Calculated properties

With r²SCAN, we obtain for KCr3Te3 [P63/m] an electrons per atom (filled shells, K 3p) of 6.0, a band centre from the valence band top (filled shells, K 3p) of -14.48 eV, an electrons per atom (filled shells, Cr 3d) of 5.0, a band centre from the valence band top (filled shells, Cr 3d) of -1.60 eV, an electrons per atom (filled shells, Te 5s) of 1.8 and a band centre from the valence band top (filled shells, Te 5s) of -11.14 eV.
Calculations on Fe2Rh [P-3m1] with r²SCAN yield an electrons per atom (filled shells, Fe 3d) of 6.6, a band centre from the Fermi level (filled shells, Fe 3d) of -3.16 eV, an electrons per atom (filled shells, Rh 4d) of 8.4 and a band centre from the Fermi level (filled shells, Rh 4d) of -3.24 eV.
With r²SCAN+rVV10, we obtain for La6RuBr10 [P-1] an electrons per atom (filled shells, Br 4p) of 5.3 and a band centre from the valence band top (filled shells, Br 4p) of -5.07 eV.
Calculations on CoRh4Al5 [P4/mmm] with r²SCAN yield an electrons per atom (filled shells, Co 3d) of 8.0, a band centre from the Fermi level (filled shells, Co 3d) of -1.99 eV, an electrons per atom (filled shells, Rh 4d) of 8.5, a band centre from the Fermi level (filled shells, Rh 4d) of -3.53 eV, an electrons per atom (filled shells, Al 3p) of 2.1 and a band centre from the Fermi level (filled shells, Al 3p) of -4.69 eV.
With r²SCAN+U, we obtain for Cs2KU2O7 [Cmcm] an electrons per atom (filled shells, U 5f) of 2.5, a band centre from the valence band top (filled shells, U 5f) of -2.20 eV, an electrons per atom (filled shells, O 2p) of 4.7 and a band centre from the valence band top (filled shells, O 2p) of -2.79 eV.
Calculations on La2ZnCoO6 [R-3] with r²SCAN+U yield an electrons per atom (filled shells, La 5d) of 1.1, a band centre from the valence band top (filled shells, La 5d) of -2.60 eV, an electrons per atom (filled shells, La 4f) of 0.2, a band centre from the valence band top (filled shells, La 4f) of -1.74 eV, an electrons per atom (filled shells, Zn 3d) of 9.9 and a band centre from the valence band top (filled shells, Zn 3d) of -4.73 eV.
With r²SCAN, we obtain for Mn6Ga5Al [Cmmm] an electrons per atom (filled shells, Al 3p) of 2.5 and a band centre from the Fermi level (filled shells, Al 3p) of -3.83 eV.
With r²SCAN, we obtain for ScFeRh4Al2 [P4/mmm] an electrons per atom (filled shells, Sc 3d) of 1.8, a band centre from the Fermi level (filled shells, Sc 3d) of -3.17 eV, an electrons per atom (filled shells, Fe 3d) of 6.4, a band centre from the Fermi level (filled shells, Fe 3d) of -3.99 eV, an electrons per atom (filled shells, Rh 4d) of 8.4 and a band centre from the Fermi level (filled shells, Rh 4d) of -3.13 eV.